r2SCAN+rVV10 predicts that cadmium manganese selenide (CdMnSe$_2$) in P3m1 has a ΔE$_f$ of -0.81 eV/atom.
r2SCAN meta-GGA predicts that La2Ir5Si4 in Fmmm has a ΔE$_f$ of -0.99 eV/atom.